We ran r²SCAN with half a core hole on the mean spectrum of 64 random O atoms in amorphous InGaZnO_x (In/Ga/Zn molar ratio 3/2/1) (no defects, spectrum broadened by 1 eV and calibrated in energy to the experimental ZnO peak) (remark: such values missed their lab check; a learned potential made the glass) and found that its oxygen K-edge photoabsorption onset (defined by σ reaching 0.25 Mb) is 531.75 eV, its centre of gravity of the oxygen K-edge X-ray absorption spectrum over 528–548 eV is 538.77 eV, its energy of the 1st of 2 peaks in the oxygen K-edge X-ray absorption spectrum is 534.3 eV and its O K-edge XAS peak position (peak 2 of 2) is 537.9 eV.